Formula	Space group	System	Method	Remark	Surface energy [J/m2]
orthorhombic TaVP₂	Imm2	(010) slab, 8.2-Å-thick slab	DFT (r2SCAN)	doubtful: it includes the strain energy of another functional's geometry	2.8
Ge2SeTe	Cm	(010) surface, 12.1 Å film	DFT (r2SCAN)	-	0.3
γ-Nb₄N₃	I4/mmm	(100) slab, 6.5-Å-thick slab	PET-OMAD-S (machine-learned potential)	-	1.5
thortveitite-type In₂Si₂O₇	-	(110) slab, 10.3-Å-thick slab	MACE-MPA-0 (machine-learned potential)	-	0.8
VPt3	Pm-3m	(111) surface, 4.5 Å film	DFT (PBE)	-	1.6
orthorhombic PtPdSi₂	Pmn2₁	(100) slab, 7.1-Å-thick slab	PET-OMAD-S (machine-learned potential)	-	1.6
rhombohedral ordered CdS₀.₆Se₀.₄	R3m	(112̄0) slab, 4.3-Å-thick slab	PET-OMat-S (machine-learned potential)	-	0.2
cubic Te	Pm3̄m	(001) slab, 16.0-Å-thick slab	DFT (PBE)	-	0.2